Computed values

Formula; Space group; System; Functional; Result; experiment
AgCu2Sn2; C2/m; (100) surface, 11.6 Å film; DFT-PBEsol; surface formation energy 0.89 J/m2; -
rock salt SrO; -; Ag replacing Sr, 12.5% Ag substitution; DFT-PBEsol; "a-axis length 5.081 Å; mean distance between the dopant and its 6 nearest neighbours 2.576 Å; atomic volume change ΔΩ/Ω0 -3.095 %"; -
orthorhombic PtSi(0 1 0) surface; Pnma; 7.2 Å slab; DFT-PBEsol; work function 4.94 eV; PtSi (Pnma): work function 5.4 eV (approximate mid-value of reported values)
Hf2In2O7; C2/m; -; AM05; CBM effective mass 0.48 m₀; -
Cd3Zn3S4Se2; P3m1; -; DFT-PBE; "a-axis length 4.074 Å; c-axis lattice parameter 20.21 Å"; -
Li2Sr6SbAsO12; R-3; -; DFT-PBEsol; CBM effective mass 0.43 m₀; -
In5P3Sb2(11-20) surface; R3m; 8.7 Å slab; PBE0; calculated minimum direct band gap 2.200 eV; -
Zn2HgS2Se; Imm2; -; Stillinger-Weber (force field); "polycrystalline shear modulus in the Voigt-Reuss-Hill approximation 26.17 GPa; VRH Young's modulus 69.98 GPa"; -